{"compound": "monoclinic HfO2", "space_group": "P21/c", "system": "Ta on Hf's site next to Y on Hf's site, charge +1, spin 1/2, about C1 symmetry, nucleus: O with 3 Hf at 2.06 to 2.17 Å, 2.6 Å from the atom with the most spin", "method": "DD-PBE0 on HSE06 geometries", "isotropic ¹⁷O HFCC [MHz]": -17.1, "anisotropic ¹⁷O hyperfine coupling constant b (A∥ = a + 2b) [MHz]": -18.2, "¹⁷O NQCC [MHz]": -1.64, "spin density integrated over the atom's Voronoi cell [electrons]": 0.108}
{"compound": "gas-phase dissociative electron attachment e⁻ + CoCp(NCMe) → Co(NCMe)⁻ (as loosely held pieces) + Cp", "system": "NCMe: acetonitrile", "method": "PBE0-D3(BJ)//ωB97X-D3(BJ)", "remark": "not checked against measurements; a ground state's spin is unsure", "E_th (thermochemical, 0 K) [eV]": 3.06}
{"compound": "reaction of HF2⁻(aq) with the low-k SiOCH model cluster Si(OH)3-CH3 that cleaves the Si–C bond", "system": "1 further explicit water, etchant at 1 mol/L, associative path", "method": "LC-ωPBE-D3(BJ)/SMD//B3LYP-D4", "remark": "this method missed its lab check; the change with temperature is unreliable; B3LYP-D4 and ωB97M-V disagree, so the saddle may be misplaced; with so few waters the barrier may be far off", "log10 of the Eyring rate constant per bond (s⁻¹) at 80 °C and 1 M etchant": -12.1}
{"compound": "(2×1)-reconstructed Ge(100) surface with each dimer atom capped by a single H", "system": "band of the umbrella of CH3 bonded to C (mixed with the wag of CH2 bonded to C and N; one mode per cell) at the reacting site after the step Ge-H* + Hf(NEtMe)4 → Ge-NEtMe* + HfH(NEtMe)3, computational cell 1.3 nm² in area", "method": "r²SCAN+rVV10", "remark": "the product may have lower forms", "weight of the assigned motion in the band [%]": 69}
{"compound": "*BH3 → *BH2 + *H on Ru(0001) predosed with oxygen to 11.8 atoms nm⁻²", "system": "slab area 1.02 × 10⁻¹⁴ cm² per cell", "method": "optB88-vdW//rev-vdW-DF2", "remark": "the same calculation in rev-vdW-DF2 missed its lab check on clean surfaces' barriers", "forward barrier E_a,fwd, referenced to the adsorbed reactant [eV]": 0.18, "reverse barrier height, E_b,rev, from products at infinite separation on the surface [eV]": 0.20, "ΔE_a,app (covered − clean), with gas-phase reference states [eV]": 1.36}
{"compound": "gas-phase dissociation Se(NHMe)(NEtMe) → Se(NEtMe) + NHMe", "method": "ωB97M-V//ωB97X-D3(BJ)", "remark": "not checked against measurements", "bond dissociation energy D_0 [eV]": 1.99}
{"compound": "tetragonal SrTiO3(001) with SrO termination, initially bare, after uptake of 5.0 HBr/nm²", "system": "periodic surface cell, 1.21 nm² in area", "method": "r²SCAN+rVV10", "remark": "a rebuilt layer, which a real surface needn't reach", "mean net atomic charge (Bader) of added H with 1 O neighbors [e]": 0.58, "d(H-O), mean for added H bonded to 1 O [Å]": 0.974}
{"compound": "amorphous Ga-Zn-O with Ga:Zn = 1:1", "system": "Ga atom (bonded to 4 O; 3.70 Å from the defect) at an O vacancy with one H 2.4 Å away (charge -1; as H on metal; the missing O was bonded to 1 Ga and 2 Zn; the metals nearest to the vacant site are Ga at 1.4 Å, Zn at 1.6 Å, Zn at 1.7 Å, Ga at 3.3 Å and Ga at 3.4 Å)", "method": "LAK on r²SCAN geometries", "remark": "such values missed their lab check; a learned potential made the glass; metals trap two of the electrons", "⁷¹Ga quadrupolar coupling constant C_Q [MHz]": -11.0}
{"compound": "Nb in place of one Ti atom 4.5 Å below the Si-terminated C49-TiSi2(021) surface", "system": "axes a < c < b", "method": "rev-vdW-DF2", "remark": "the real surface would probably be partly covered by its own adatoms", "perpendicular height of niobium measured from the outermost atoms of the clean surface [Å]": -4.45, "off-center displacement of Nb [Å]": 0.02, "distance from the niobium atom to its nearest silicon neighbor [Å]": 2.61, "net charge on niobium (Bader partitioning) [e]": 0.78, "greatest distance moved by a host atom [Å]": 0.04}
{"compound": "amorphous In-Ga-O with In:Ga = 2:1", "system": "In atom (with a share of the trapped electrons; neighbours O at 2.17, 2.23, 2.31 and 2.34 Å; nearest metal Ga at 2.76 Å; 1.94 Å from the defect) at an O vacancy holding one H (charge -1; as H on metal; the missing O was bonded to 1 In and 2 Ga; nearest metals Ga at 1.7 Å, Ga at 1.9 Å, In at 1.9 Å, In at 3.2 Å and In at 3.3 Å)", "method": "r²SCAN ΔSCF", "remark": "not checked against measurements; a learned potential made the glass; it may ionize in a larger cell; metals trap two of the electrons, and in HSE06 such forms are almost never as stable as charge +1; without the cell's charged background, about 0.2 eV higher per unit of positive charge", "In 3d binding energy relative to the average for indium in the defect-free film [eV]": -0.21}
{"compound": "gaseous Ru(allyl)(CO)", "system": "name: (allyl)(carbonyl)ruthenium", "method": "G0W0@ωB97X-D3(BJ)//ωB97X-D3(BJ)", "remark": "not checked against measurements", "IE of occupied level 13, numbered from the top with degenerate levels merged [eV]": 14.8, "IE of occupied level 14, numbered from the top with degenerate levels merged [eV]": 14.8, "IE of occupied level 15, numbered from the top with degenerate levels merged [eV]": 16.4, "IE of occupied level 16, numbered from the top with degenerate levels merged [eV]": 18.0, "IE of occupied level 17, numbered from the top with degenerate levels merged [eV]": 18.8, "IE of occupied level 18, numbered from the top with degenerate levels merged [eV]": 21.7}
{"compound": "amorphous SiO2 with 2.1 OSiMe3 and 2.1 OH per nm²", "system": "O atom (in C4H8O; bonded to C, and to Si of the surface) of reacted butanal (turned into C5H11O (with CH3 from the slab, on Si)), coverage 0.69 per nm²", "method": "PBEsol ΔSCF on r²SCAN+rVV10 geometries", "remark": "its lab check passed, but had no case like this; one small patch, and a learned potential made the glass; the surface is metastable, as it has a lower form; other products may be lower", "O 1s core ionization energy (relative to the vacuum level of the surface with no adsorbate, calibrated using one experimental peak) [eV]": 536.61, "O 1s binding energy shift relative to the substrate peak [eV]": -0.94}
{"compound": "amorphous In-Ga oxide (In:Ga = 1:5)", "system": "O atom (bonded to 3 Ga; to 4 Ga without the defect; 2.08 Å from the defect) at an O vacancy (charge 0; the missing O was bonded to 3 Ga; nearest metals Ga at 1.7 Å, Ga at 2.2 Å, Ga at 2.2 Å, Ga at 3.4 Å and Ga at 3.5 Å)", "method": "r2SCAN meta-GGA", "remark": "not checked against measurements; a learned potential made the glass; includes a lasting rearrangement of the glass; with the core hole its sign may differ", "initial-state O 1s binding energy relative to the average for oxygen in the defect-free film [eV]": 0.62, "O 1s BE shift (initial state only, same atom, defective minus pristine) [eV]": 0.36}
{"compound": "amorphous In-Ga-O with In:Ga = 1:1", "system": "O atom (bonded to 1 In and 2 Ga; 3.89 Å from the defect) at interstitial H (charge -1; as H on metal; nearest metals In at 1.7 Å, Ga at 2.7 Å, In at 2.8 Å, Ga at 2.8 Å and Ga at 3.4 Å)", "method": "HSE06 on r²SCAN geometries", "remark": "such values missed their lab check; a learned potential made the glass; usually not the lowest form at this charge", "nuclear quadrupole coupling constant C_Q of ¹⁷O [MHz]": 4.14}
{"compound": "a bilayer of GaSe-type Ga2SeTe (Se-Ga-Ga-Te from the bottom) midway between AbbA BaaB and AbbA CbbC stacking", "system": "sites lettered from the bottom, anions in capitals", "method": "r²SCAN+rVV10", "remark": "not checked against measurements", "energy vs. the AbbA BaaB stacking [meV per unit cell]": 15.98, "interlayer spacing d (between the facing atomic planes) [Å]": 3.551, "out-of-plane potential difference (top minus bottom, in vacuum) [mV]": 687.1}
{"compound": "otherwise H-covered Si0.75Ge0.25(001)-2×1", "system": "reaction Ge2H6(g) → GeH3* + GeH3* (dissociative adsorption) at the two atoms of one dimer (bare Si and bare Si), 2.41 nm² cell", "method": "RPBE//r²SCAN+rVV10", "remark": "r2SCAN+rVV10 missed its lab check on barriers; a lower path may exist; a structure isn't fully relaxed; one random arrangement of the alloy", "activation barrier relative to the adsorbed state [eV]": 0.85, "ΔE‡ measured from the infinitely separated reactants [eV]": 1.08, "maximum uphill energy along the reaction pathway, from any state to any later one [eV]": 1.08}